First-principles data

Calculations on a C atom (bonded to H, 2 C and Mo; one of 2 alike) of intact adsorbed Mo(C6H6)2 on Ru(0001) slab with an ordered (2×2) overlayer of O adatoms in threefold hcp positions (¼ monolayer) (adsorbate coverage of 0.99 per nm²) with r²SCAN+rVV10 (remark: partly dissociated, with a bond stretched by over 18%; at best metastable, as a reacted form is lower; a bond of the surface opens) yield a bond length C-H of 1.09 Å, a shortest bond length C-C of 1.42 Å, a longest bond length C-C of 1.45 Å, a bond length C-Mo of 2.40 Å and a height above the adsorbate-free surface's top heavy atom of 2.1 Å. Calculations on a C atom (bonded to H and 2 C, and to Mo of the surface; one of 2 alike) of intact adsorbed CoCp2 on pristine molybdenum (110) substrate (adsorbate coverage of 0.89 per nm²) with r²SCAN+rVV10 (remark: partly dissociated, with a bond stretched by over 18%) yield a bond length C-H of 1.10 Å, a shortest bond length C-C of 1.48 Å, a longest bond length C-C of 1.52 Å, a bond length C-Mo (to the surface) of 2.16 Å and a height above the adsorbate-free surface's top heavy atom of 2.1 Å. Calculations on a C atom (bonded to H, 2 C and Zr; one of 5 alike) of intact adsorbed ZrCp(NMe2)3 on clean m-HfO2(-111) (adsorbate coverage of 0.76 per nm²) with r²SCAN+rVV10 yield a bond length C-H of 1.08 Å, a bond length C-C of 1.41 Å, a bond length C-Zr of 2.59 Å and a height above the adsorbate-free surface's top heavy atom of 3.0 Å. Calculations on a C atom (bonded to 3 H and N; one of 6 alike) of intact adsorbed ZrCp(NMe2)3 on dehydrated amorphous SiO2 surface exposing strained silicon atoms and bearing 1.4 free OH groups per square nanometer (adsorbate coverage of 0.69 per nm²) with r²SCAN+rVV10 (remark: one small patch, and a learned potential made the glass; the surface is metastable, as it has a lower form; partly dissociated, with a bond stretched by over 18%; at best metastable, as a reacted form is lower) yield a bond length C-H of 1.09 Å, a bond length C-N of 1.48 Å and a height above the adsorbate-free surface's top heavy atom of 0.9 Å.